Simulation summary

Formula & Case & Theory & Remark & Normal stress under 19.5% tensile strain [GPa] & Normal stress under 21% tensile strain [GPa] \\
\hline
Au solute occupying a host-atom site in the Σ5 (310)/[001] symmetric tilt GB of fcc Cu & one Au atom per 0.20 nm² of boundary, pulled along its normal at 0 K with the lateral lattice held, 40-site bicrystal 3.6 Å across at its narrowest with boundaries 12 Å apart, strain counted from the clean bicrystal's length, tension positive & r2SCAN & not fully relaxed & 11.4 & 11.9 \\